First-principles data

Task: estimate the LDA on r2SCAN+rVV10 geometries result for a Pca2_1 HfO2 (001) slab in vacuum (6 cation layers) (polar axis along c, 1×2 supercell (52 Å²) with 2 OH⁻ adsorbed on the positive surface and 2 H⁺ on the negative surface, 1 Be substituting for Hf and 1 oxygen vacancy, dopants in the outermost cation layer of the positive polar surface) (remark: the same calculation in r2SCAN+rVV10 missed its lab check; includes a lasting rearrangement of the host; includes a rearrangement of a face with the dopants in the middle).
Answer: Be segregation energy from the middle of the slab, negative values favourable -0.597 eV per Be